First-principles data

| compound | system | method | remark | result |
|---|---|---|---|---|
| substitutional C on an O site with added H near the amorphous Al2O3/amorphous InGa3Zn2O8 interface | 1.8 Å from interface 1 on the amorphous InGa3Zn2O8 side | TASK | one site in one model; a metastable level in HSE06; the glass itself may hold the carrier; the passivant doesn't stay bonded at the defect; includes a wider rearrangement of the stack; an unsure charge correction; the same calculation in HSE06 missed its lab check | (+7/+5) charge transition level above the a-InGa3Zn2O8 VBM 2.37 eV |
| interstitial O near the interface of amorphous HfO2 on amorphous InGa3Zn2O8 | 0.1 Å into the amorphous HfO2 from interface 2, bonded to 1 In + 2 O at charge +2, bonded to 2 Ga + 1 In + 1 Zn at charge -2 | DFT (r2SCAN) | one site in one model; a metastable level in HSE06; the glass itself may hold the carrier; the defect moves or rebonds away from this site; the same calculation in HSE06 missed its lab check | (-1/-2) charge transition level above the a-InGa3Zn2O8 VBM 0.85 eV |